According to r2SCAN, P at the Σ7 symmetric tilt grain boundary of bcc W with boundary plane (321) and tilt axis [-111] (solute at the most compressed W site of the GB, 1 atom per 0.94 nm²) (remark: this method missed its lab check) has a segregation energy from a substitutional site in bulk W (negative if bound) of -1.96 eV.